Computed values

formula, system, functional, remark, result
hydroxyl-covered (0001) face of alpha-Al2O3 bearing 15.3 bridged OH groups per square nanometre, "Al atom (bonded to 2 C and Cl, and to O of the surface) of intact adsorbed AlMe2Cl, at a coverage of 0.73/nm²", r2SCAN ΔSCF on r2SCAN+rVV10 geometries, "its lab check passed, but had no case like this", EB(Al 2p3/2) − EB(substrate Al 2p3/2) 0.03 eV; initial-state contribution to the Al 2p3/2 core-level shift relative to the substrate peak -0.13 eV; final-state contribution to the Al 2p3/2 core-level shift relative to the substrate peak 0.16 eV
pristine RuAl (110) facet, "surface Al atom (bonded to 6 Ru and 3 Al, and to F of the adsorbate; level with the adsorbate-free surface's top heavy atom) beside reacted HF (split into F (on Al and Ru) and H (on Ru)), at a coverage of 1.00/nm²", RPBE ΔSCF on r2SCAN+rVV10 geometries, "its lab check passed, but had no case like this; other products may be lower", EB(Al 2p3/2) − EB(substrate Al 2p3/2) 0.96 eV